First-principles data

- TiRh2Al3 [P4/mmm], (001) plane strained biaxially by -0.75%: MS-PBEl mean atomic volume 14 Å³/atom
- PtAg5 [Cmmm]: DFT (PBEsol) density of states within about 0.2 eV of the Fermi energy 0.274 states/eV per atom, polycrystalline shear modulus in the Voigt-Reuss-Hill approximation 43.38 GPa, VRH-averaged elastic modulus E 118.0 GPa, Hill-averaged Poisson ratio 0.360, speed of sound (longitudinal, polycrystalline) 3.990 km/s, S-wave velocity of the polycrystalline material 1.864 km/s
- Ba5SSe4 [Immm], +2.4% [010] uniaxial strain: DFT (LDA) total energy per atom referenced to zero strain 6.080 meV/atom, uniaxial stress (+ tensile, − compressive) 2.318 GPa
- SrAgGa3 [I4mm]: rSCAN density of states within about 0.2 eV of the Fermi energy 0.325 states/eV per atom
- AuPO4 [C2/c]: DFT (PBEsol) mean atomic volume 14 Å³/atom
- SiS2 (silicon(IV) sulfide) [P42/nmc]: AFQMC cohesive energy of the solid 4.308 eV/atom; vs measured: SiS2 (Ibam): cohesive energy 4.21 eV per atom (heats of formation)
- Sn3C [P63mc]: rev-vdW-DF2 mean atomic volume 25 Å³/atom
- La2CuPtAu2Ge4 [C222]: vdW-DF-C09 density of states within about 0.4 eV of the Fermi energy 0.346 states/eV per atom